Calculated properties

## monoclinic CrSb3Se4S4 (C2/m)
revTPSS results
remark: doubtful: it includes the strain energy of another functional's geometry
mixing enthalpy with respect to R-3m CrSb3S8 and R-3m CrSb3Se8: 0.542 meV atom⁻¹